Calculated properties

V_Ga near the interface of HfO2 with the (0001) face of GaN, 3.5 Å into the GaN from interface 1, the Ga face, (0001), of GaN against HfO2, at a site bonded to 4 N | TASK (remark: one site in one model; the defect moves or rebonds away from this site; includes a wider rearrangement of the stack; the same calculation in HSE06 missed its lab check) | +3/+2 trap level above the GaN valence band edge: 0.83 eV | +2/-2 trap level above the GaN valence band edge: 1.05 eV
oxygen-vacancy–fluorine complex near the interface of SiO2-capped polar GaN, 1.4 Å into the amorphous SiO2 from interface 2, the N face, (000-1), of GaN against SiO2 | HSE06 (remark: one site in one model; a metastable level; its depth differs with its charge; this method missed its lab check) | 0/-1 trap level above the GaN valence band edge: 2.92 eV
nitrogen-vacancy–oxygen complex near the interface of Si3N4-capped polar GaN, 1.4 Å into the amorphous Si3N4 from interface 2, the N face, (000-1), of GaN against Si3N4 | TASK (remark: one site in one model; one charge is only metastable; the same calculation in HSE06 missed its lab check) | +1/0 trap level above the GaN valence band edge: 3.43 eV